{"compound": "In3Al3P2Sb4", "space_group": "#1", "system": "neutral P vacancy (next to 2 Al and 2 In), 24-atom cell, from the pure elements", "method": "PET-OMat-S (machine-learned potential)", "formation enthalpy [eV]": 2.3}
{"compound": "Ti5Ru6Al", "space_group": "#71", "system": "neutral Ti vacancy (site 1 of 3), 24-atom cell, from the pure elements", "method": "AM05", "remark": "doubtful: it includes the strain energy of another functional's geometry", "formation enthalpy [eV]": 5.4}